TlKSeS (Ima2) by r2SCAN → enthalpy of formation -0.80 eV per atom
MoCaSr2O6 (C2/m) by revTPSS (remark: doubtful: it includes the strain energy of another functional's geometry) → enthalpy of formation -2.67 eV per atom
Ga6N2Sb3As (P1) by HSE06 (remark: doubtful: it includes the strain energy of another functional's geometry) → enthalpy of formation -0.11 eV per atom
Pt5Rh (Cmmm) by MACE-MPA-0 (machine-learned potential) → enthalpy of formation -0.01 eV per atom
Sn4N4At3Br (Fmm2) by optB88-vdW (remark: doubtful: it includes the strain energy of another functional's geometry) → enthalpy of formation 0.04 eV per atom
Th2NSbO (P3m1) by SevenNet-0 (machine-learned potential) → enthalpy of formation -2.17 eV per atom
GaCu4Hf (F-43m) by MACE-MPA-0 (machine-learned potential) → enthalpy of formation -0.13 eV per atom
ZnAuAgCl4 (I-4) by PET-OMAD-S (machine-learned potential) → enthalpy of formation -0.55 eV per atom
Mo5Nb3 (Cmmm) by r²SCAN+SOC → enthalpy of formation -0.11 eV per atom
ZrSi2O6 (C2/m) by LDA (remark: doubtful: it includes the strain energy of another functional's geometry) → enthalpy of formation -3.27 eV per atom
Sn2La (I4_1/amd) by LDA → enthalpy of formation -0.56 eV per atom
ZnHg3SeTe3 (R3m) by r²SCAN+D3(BJ)-ATM → enthalpy of formation -0.27 eV per atom
Cs6OSe2 (P-3m1) by r²SCAN+D3(BJ) → enthalpy of formation -1.28 eV per atom
PtMgP (P-6m2) by SevenNet-l3i5 (machine-learned potential) → enthalpy of formation -0.66 eV per atom
Zr2HfSe3Te3 (P3m1) by LDA (remark: doubtful: it includes the strain energy of another functional's geometry) → enthalpy of formation -1.09 eV per atom
Pt4S3O (I-42m) by AM05 (remark: doubtful: it includes the strain energy of another functional's geometry) → enthalpy of formation -0.34 eV per atom